Computed values

Sr-Mg-Zn compound SrMg$_{10}$Zn$_2$ in Fmmm, no. 69
functional: r²SCAN
formation energy: -0.07 eV per atom

radium lead bromide (RaPb$_5$Br$_{12}$) in C2/m, no. 12
functional: r²SCAN+rVV10
formation energy: -1.23 eV per atom

cesium silver calcium fluoride (CsAg$_2$Ca$_2$F$_7$) in I4/mmm, no. 139
functional: r²SCAN
formation energy: -2.93 eV per atom

Sc4MgRh2Cu in R-3m
functional: r²SCAN
formation energy: -0.57 eV per atom

Y3Sc4Rh4 in Immm
functional: r²SCAN
formation energy: -0.71 eV per atom

Mg-Pd-Ag compound MgPd$_3$Ag$_2$ in Cmmm, no. 65
functional: r²SCAN
formation energy: -0.32 eV per atom

Zr-Ir-Cu compound Zr$_2$IrCu in P2$_1$/m, no. 11
functional: r²SCAN
formation energy: -0.64 eV per atom

Y2InSn2 in P4/mbm
functional: r²SCAN
formation energy: -0.66 eV per atom

Pu2TeF4 in R-3m
functional: r²SCAN+U
formation energy: -3.56 eV per atom

niobium molybdenum boride (NbMoB$_2$) in Amm2, no. 38
functional: r²SCAN
formation energy: -0.69 eV per atom

Sr2Rh3Bi4 in Fmmm
functional: r²SCAN+rVV10
formation energy: -0.50 eV per atom

Na3LuBr6 in P-31c
functional: r²SCAN+rVV10
formation energy: -1.90 eV per atom

strontium copper arsenide (SrCuAs$_2$) in I4/mmm, no. 139
functional: r²SCAN
formation energy: -0.67 eV per atom

Th$_2$PON in P3m1, no. 156
functional: r²SCAN
formation energy: -2.57 eV per atom

LaCoAg in C2/m
functional: r²SCAN
formation energy: -0.04 eV per atom

RaSe3 in P-421m
functional: r²SCAN+rVV10
formation energy: -1.22 eV per atom

titanium cobalt arsenide (TiCo$_6$As$_4$) in P$\bar{6}$m2, no. 187
functional: r²SCAN
formation energy: -0.22 eV per atom

lithium actinium rhenium nitride (Li$_2$AcReN$_4$) in Pmn2$_1$, no. 31
functional: r²SCAN
formation energy: -0.96 eV per atom

ordered Cs$_{1.5}$K$_{0.5}$AgSb in Pm, no. 6
functional: r²SCAN+rVV10
formation energy: -0.49 eV per atom

La-Mg-Pd-Sn compound La$_2$MgPd$_4$Sn$_3$ in P$\bar{4}$m2, no. 115
functional: r²SCAN
formation energy: -0.85 eV per atom

β-YbAlB$_4$
functional: r²SCAN
formation energy: -0.50 eV per atom

C$_{18}$H$_{14}$ClN$_3$O$_3$ in P$\bar{1}$, no. 2
functional: r²SCAN+rVV10
formation energy: -0.17 eV per atom

copper magnesium fluoride (Cu$_2$MgF$_6$) in Pnnm, no. 58
functional: r²SCAN
formation energy: -2.45 eV per atom

bismuth magnesium rhodium oxide (BiMgRh$_2$O$_6$) in R3, no. 146
functional: r²SCAN
formation energy: -1.36 eV per atom

rubidium lead samarium bromide (RbPbSmBr$_6$) in P$\bar{3}$1c, no. 163
functional: r²SCAN+rVV10
formation energy: -1.74 eV per atom

lithium silver gold iodide (Li$_2$AgAuI$_4$) in I$\bar{4}$2m, no. 121
functional: r²SCAN+rVV10
formation energy: -0.69 eV per atom

Mg-In-Ga compound Mg$_4$In$_2$Ga in Cmcm, no. 63
functional: r²SCAN
formation energy: -0.06 eV per atom

thallium vanadium bromide (TlV$_2$Br$_6$) in C2/m, no. 12
functional: r²SCAN+U+rVV10
formation energy: -1.05 eV per atom

Cu10Zn in C2/m
functional: r²SCAN
formation energy: -0.03 eV per atom

Mg-In-Ga compound Mg$_3$In$_2$Ga$_4$ in C2/c, no. 15
functional: r²SCAN
formation energy: -0.05 eV per atom

barium zinc germanide (Ba$_2$Zn$_2$Ge) in C2/m, no. 12
functional: r²SCAN
formation energy: -0.40 eV per atom

Sr3Er2UAs6 in C2/m
functional: r²SCAN+rVV10
formation energy: -1.44 eV per atom